Calculated properties

HSE gives the silicon-silicon pair (Si_N–Si_N) in β-Si3N4 (charge +1, spin 1/2, on the N site with 3 Si at a mean 1.73 Å and the N site with 3 Si at a mean 1.73 Å, about C3 symmetry, nucleus: Si with 4 Si at 2.20 to 2.43 Å, part of the defect and with the most spin) (remark: this charge is never the stable one) a Voronoi spin population of the atom of 0.325 electrons, a s-orbital spin population in the atom's PAW sphere of 0.007 electrons, a l = 1 component of the spin population in the atom's PAW sphere of 0.137 electrons and an atomic d spin population ρd (PAW sphere) of 0.007 electrons.
G₀W₀@r²SCAN + r²SCAN relaxation energies predicts that hafnium-site cadmium (Cd_Hf) in HfO2 (space group P42/nmc, No. 137) (remark: the host's gap may be too narrow; the carriers probably lie mostly on the host's atoms; not converged with the cell's size; not checked against measurements) has an ε(0/2-) − Ev of 1.46 eV.
HSE06 + one-dimensional multiphonon theory gives the gallium-vacancy pair (Ga_Al–V_N) in w-AlN (net spin 1 μB at charge 0 and 0 μB at charge -1, in a metastable form at charge 0) (remark: such values missed their lab check badly, and real capture can be far faster) a direct multiphonon electron capture cross-section at 300 K, charge state 0 of 5.6e-18 cm², a direct multiphonon electron capture cross-section at 150 K, charge state 0 of 6.7e-18 cm², a direct multiphonon electron capture cross-section at 450 K, charge state 0 of 5.4e-18 cm², a direct multiphonon rate coefficient for electron capture at T = 300 K into the defect with initial charge q = 0 of 1.2e-10 cm³/s and a thermal activation energy of σn near 300 K, electron capture at q = 0 of 0.00 eV.
r²SCAN gives B on C's site next to B on Si's site in 3C-SiC (space group F-43m) (3C polytype, charge +1, C3v symmetry, atom: the defect's B nearest to Si, with 3 Si as neighbours) (remark: a nearby empty level may soften the modes too much; may depend on the cell's size and k-points) an on-site force constant along the stiffest axis (all other atoms fixed) of 24.4 eV/Å², an on-site force constant along the intermediate principal axis (all other atoms fixed) of 18.2 eV/Å² and a smallest eigenvalue of the on-site force-constant matrix with all other atoms held fixed of 4.90 eV/Å².
r²SCAN gives titanium-site manganese (Mn_Ti) in tetragonal PbTiO3 a Q_Bader(Mn), q = +1 of 2.02 e, a Q_Bader(Mn), q = 0 of 1.96 e, a Q_Bader(Mn), q = -1 of 1.80 e and a Q_Bader(Mn), q = -2 of 1.51 e.
r²SCAN predicts that an In atom (bonded to 6 O; 2.92 Å from the defect) at interstitial H (charge +1; as a hydroxyl; nearest metals Ga at 2.3 Å, In at 2.6 Å, In at 2.7 Å, In at 2.9 Å and In at 2.9 Å) in non-crystalline In–Ga–Zn oxide with [In]:[Ga]:[Zn] = 2:3:1 (remark: not checked against measurements; a learned potential made the glass; without the cell's charged background, about 0.2 eV higher per unit of positive charge; with the core hole its sign may differ) has an initial-state In 1s binding energy relative to the average for indium in the defect-free film of -0.12 eV and an In 1s binding energy shift without final-state effects, relative to the same atom in the absence of the defect of 0.12 eV.
r²SCAN predicts that tungsten-site scandium (Sc_W) in W2N (space group I41/amd, No. 141) (remark: not checked against measurements; the host's order may not be its lowest; the ideal crystal is unstable in this method) has a dissolution energy of Sc with elemental bulk Sc and W as reference states of -2.74 eV.
optB88-vdW//rev-vdW-DF2 gives the reaction Ni(dmap)2* → Ni(dmap)* + dmap* on Ni/Si-terminated NiSi(111) precovered with 10.4 O per nm² (1.54 nm² cell, dmap: 1-dimethylamino-2-propoxide) (remark: this method puts whole depositions too far uphill; the surface itself rearranges; the layer rearranges into a lower form than its reference; an adsorbed state may be short-lived; the layer has a lower arrangement that the search missed; may include a further rebuilding of the surface) an energy change of the surface reaction, each species adsorbed on its own of -3.27 eV.
RPBE ΔSCF on r²SCAN+rVV10 geometries gives a surface Mo atom (bonded to O and 10 Mo, and to C of the adsorbate; 1.1 Å below the adsorbate-free surface's top heavy atom) beside reacted Hf(MeCp)2Me(OMe) (split into C13H17HfO (on Mo and O) and CH3 (on Mo)) on Mo(110) surface with a 1/2 ML (2×1) oxygen overlayer in threefold sites (coverage 0.55 per nm²) (remark: its lab check passed, but had no case like this; other products may be lower) an EB(Mo 3d5/2) (EF = 0, calibrated to one experimental line) of 228.09 eV and a Mo 3d5/2 CLS relative to the substrate component of 0.19 eV.
HSE06 ΔSCF on r²SCAN geometries predicts that an O atom (neighbours Ga at 1.90 Å (which has 4 O), Ga at 1.94 Å (4 O), Ga at 1.98 Å (5 O); 1.47 Å from the defect) at an O vacancy (charge +2; the missing O was bonded to 4 Ga; nearest metals Ga at 2.1 Å, Ga at 2.1 Å, Ga at 2.3 Å, Ga at 2.4 Å and Ga at 3.1 Å) in Ga2O3 in the amorphous phase (remark: not checked against measurements; a learned potential made the glass; without the cell's charged background, about 0.2 eV higher per unit of positive charge) has a ΔEB(O 1s) with respect to the pristine-film O average of 0.63 eV.
r²SCAN with a full core hole gives an O atom (of a hydroxyl; neighbours Zn at 2.10 Å (which has 4 O), In at 2.17 Å (5 O), In at 2.65 Å (6 O); H at 0.974 Å; 0.97 Å from the defect) at interstitial H (charge +1; as a hydroxyl; nearest metals Ga at 2.4 Å, Zn at 2.5 Å, In at 2.6 Å, In at 3.1 Å and Zn at 3.1 Å) in amorphous InGaZnO4 (cooled at 3 K/ps) (remark: such values missed their lab check; a learned potential made the glass) a ΔE_onset (O K-edge XAS, relative to the same atom without the defect) of 1.78 eV and an O K-edge absorption centroid shift relative to the same atom without the defect of 0.73 eV.
harmonic transition-state theory on r²SCAN+rVV10//rev-vdW-DF2 gives the reaction cyclo[C(CH3)CH2CH2CH2CH]* → cyclo[C(CH3)CH2CH2CHCH]* + H* on Hf/N-terminated HfN(100) (remark: the same calculation in rev-vdW-DF2 missed its lab check on barriers) a log10 of the rate constant of the forward reaction in s⁻¹ at 200 °C of 4.5, a log10 of the rate constant of the forward reaction in s⁻¹ at 300 °C of 6.0, a log10 of the rate constant of the forward reaction in s⁻¹ at 400 °C of 7.1, a common logarithm of the rate constant of the back reaction in s⁻¹ per site, at 300 °C and unit coverages of 2.6 and a reactive sticking coefficient at 300 °C (log10) of 0.0.
HISS predicts that an O-vacancy defect close to the HfO2-on-InP(001) interface (InP termination: In) (0.3 Å into the amorphous HfO2 from interface 1, the upper cation-terminated (001) face of InP against HfO2, at a site bonded to 1 Hf + 2 In, Fermi level at the VBM of InP, against O2 molecules) (remark: one site in one model; includes a wider rearrangement of the stack; not converged with the cell's size; a lower structure may be missing; not checked against measurements) has a formation energy for a defect charge of +2 of -1.07 eV.
r²SCAN ΔSCF on r²SCAN+rVV10 geometries gives an N atom (bonded to O and Co) of intact adsorbed Co(CO)3(NO) on bare Rh(111) (coverage 1.01 per nm²) (remark: its lab check passed, but had no case like this; at best metastable, as a reacted form is lower) an EB(N 1s) (EF = 0, calibrated to one experimental line) of 400.39 eV.
r²SCAN on r²SCAN+rVV10 geometries predicts that an N atom (in C5H4N; bonded to 2 C, and to Pt of the surface) of reacted pyridine (split into C5H4N (on O and Pt) and H (on Pt)) on Pt(111), with a quarter layer of O in fcc hollows (2×2) (coverage 0.94 per nm²) (remark: other products may be lower) has an atoms-in-molecules (AIM) charge on N in the ground state of -1.22 e, a final-state partial charge on N from Bader analysis, including the charge of the core hole of -1.17 e and a number of electrons gained by the adsorbate on core-hole formation from Bader analysis, which overestimates the charge transfer of 0.63.
ωB97X-D3(BJ) gives the pre-reaction complex of the gas-phase protolysis In(NH2)F2 + NH3 → In(NH2)2F + HF (singlet) a r(H–F) for the bond made in the reaction of 2.72 Å and a H-F MBO (bond formed on reaction) of 0.00.